| crystal | case | functional | remark | ΔE_seg (bulk Mo substitutional reference, negative = exothermic segregation) [eV] |
|---|---|---|---|---|
| Nb at the [001] Σ13 (510) symmetric tilt grain boundary in bcc Mo | substitutional at a Mo site 3.5 Å from the GB plane, one solute per 0.76 nm² | r²SCAN | this method missed its lab check | -0.02 |